Formula  Space group  Case  Method  Remark  Result
trigonal Al2BP2As  No. 156  -1% biaxial strain parallel to (10-10)  GGA-PBEsol  -  energy difference ΔE with respect to the unstrained lattice 2.446 meV per atom; mean biaxial stress (tension positive) -2.143 GPa
rhombohedral Cd3HgS2Se2  No. 160  under +3.38% shear between [0001] and [11-20]  r2SCAN+D3(BJ)-ATM  -  energy difference ΔE with respect to the unstrained lattice 1.244 meV per atom; shear stress 0.439 GPa
tetragonal MgZn4SSe4  No. 119  [001] axis strained by +2%, remaining dimensions unchanged  r²SCAN  -  energy difference ΔE with respect to the unstrained lattice 2.471 meV per atom; σ (uniaxial, tension positive) 1.726 GPa
tetragonal InBN2  No. 115  +1.5% axial strain in the [001] direction  GGA-PBEsol  -  energy difference ΔE with respect to the unstrained lattice 2.213 meV per atom; σ (uniaxial, tension positive) 5.028 GPa
orthorhombic Ga2Al3P4As  No. 44  +2.4% biaxial strain parallel to (010)  r2SCAN+D4  -  energy difference ΔE with respect to the unstrained lattice 13.73 meV per atom; mean biaxial stress (tension positive) 4.321 GPa
tetragonal MgAg2SiSe4  No. 121  -1.5% axial strain in the [001] direction  PET-MAD-S 1.6 (machine-learned potential)  -  energy difference ΔE with respect to the unstrained lattice 0.618 meV per atom; σ (uniaxial, tension positive) -0.524 GPa
Na2TlInBr4  P2/m  +1.5% uniaxial strain along [100]  MACE-MPA-0 (machine-learned potential)  -  energy difference ΔE with respect to the unstrained lattice 0.334 meV per atom; σ (uniaxial, tension positive) 0.218 GPa
monoclinic ZnCdSn2P2As2  No. 5  +2% axial strain in the [001] direction  PET-MAD-S 1.6 (machine-learned potential)  -  energy difference ΔE with respect to the unstrained lattice 1.609 meV per atom; σ (uniaxial, tension positive) 1.043 GPa
VO  P4/nmm  +1.5% shear strain between [100] and [001]  MACE-MPA-0 (machine-learned potential)  doubtful: it relaxed to a cell whose proportions differ from the given one's by over 8%  energy difference ΔE with respect to the unstrained lattice 0.407 meV per atom; shear stress 0.789 GPa
rhombohedral InGa3P2Sb2  No. 160  under +4.5% shear between [11-20] and [1-100]  r2SCAN+SOC  -  energy difference ΔE with respect to the unstrained lattice 5.783 meV per atom; shear stress 1.517 GPa
monoclinic YBS3  No. 12  +1.5% biaxial strain parallel to (001)  PET-OMAD-S (machine-learned potential)  -  energy difference ΔE with respect to the unstrained lattice 3.374 meV per atom; mean biaxial stress (tension positive) 1.895 GPa
tetragonal MgCdZn2S4  No. 111  +2% biaxial strain parallel to (001)  DFT-LDA  -  energy difference ΔE with respect to the unstrained lattice 3.515 meV per atom; mean biaxial stress (tension positive) 1.343 GPa
monoclinic Mg2CdHgZn2Te6  No. 3  +2.4% biaxial strain parallel to (001)  GGA-PBEsol  -  energy difference ΔE with respect to the unstrained lattice 7.842 meV per atom; mean biaxial stress (tension positive) 1.799 GPa
trigonal In2AlN3  No. 156  -2% biaxial strain parallel to (0001)  r²SCAN  -  energy difference ΔE with respect to the unstrained lattice 11.56 meV per atom; mean biaxial stress (tension positive) -6.736 GPa
tetragonal PbSn4SeTe4  No. 107  +1% biaxial strain parallel to (100)  r²SCAN  -  energy difference ΔE with respect to the unstrained lattice 1.125 meV per atom; mean biaxial stress (tension positive) 0.558 GPa
trigonal Ga4N3As  No. 156  (10-10) biaxial strain, ε∥ = +3%, ε⊥ = 0  SevenNet-l3i5 (machine-learned potential)  -  energy difference ΔE with respect to the unstrained lattice 16.26 meV per atom; mean biaxial stress (tension positive) 5.711 GPa